## low-density a-InGaZnO4 (ρ = 5.24 g/cm³), O atom (bonded to 3 In; 3.80 Å from the defect) at an O vacancy holding one H (charge +1; as H on metal; the missing O was bonded to 2 In and 1 Zn; nearest metals In at 2.0 Å, In at 2.1 Å, Zn at 2.2 Å, Zn at 3.1 Å and Ga at 3.2 Å)
LAK on r2SCAN geometries results
remark: such values missed their lab check; a learned potential made the glass
nuclear quadrupole coupling constant C_Q of ¹⁷O: 1.73 MHz

## amorphous 3:1:2 indium-gallium-zinc oxide, O atom (bonded to 1 In, 1 Ga and 1 Zn; to 2 In, 1 Ga and 1 Zn without the defect; 2.81 Å from the defect) at an O vacancy (charge 0; the missing O was bonded to 1 In, 2 Ga and 1 Zn; nearest metals In at 1.7 Å, Ga at 2.0 Å, Zn at 2.1 Å, Ga at 2.2 Å and In at 3.7 Å)
r²SCAN results
remark: such values missed their lab check; a learned potential made the glass; it may ionize in a larger cell
nuclear quadrupole coupling constant C_Q of ¹⁷O: 3.96 MHz
electric field gradient asymmetry parameter: 0.75

## amorphous 2:1:1 indium-gallium-zinc oxide, O atom (bonded to 1 In, 1 Ga and 2 Zn; 2.84 Å from the defect) at interstitial H (charge -1; as H on metal; nearest metals Zn at 1.6 Å, In at 2.1 Å, Ga at 2.7 Å, Zn at 2.8 Å and In at 3.2 Å)
r²SCAN results
remark: such values missed their lab check; a learned potential made the glass; usually not the lowest form at this charge
nuclear quadrupole coupling constant C_Q of ¹⁷O: 3.17 MHz
electric field gradient asymmetry parameter: 0.62